First-principles data

crystal & case & theory & Voronoi spin population of the atom [electrons] & s contribution to the site's PAW-sphere spin magnetisation [electrons] & integrated d spin density inside the atomic PAW sphere [electrons] \\
\hline
diamond cubic Si & interstitial Fe atom neighboring Al on a lattice site (Fe_{i}–Al_{Si}), charge 0, spin 3/2, about Cs symmetry, nucleus: Si with 4 Si at 2.32 to 2.39 Å and 1 Fe at 2.50 Å, 2.5 Å from the atom with the most spin & HSE06 hybrid DFT & 0.004 & -0.002 & 0.003 \\